TaNi3Zn2 (P4/mmm) / r2SCAN meta-GGA / CIE L* 79 / CIE a* 5 / CIE 1976 b* coordinate 7 / metric chroma C*ab 9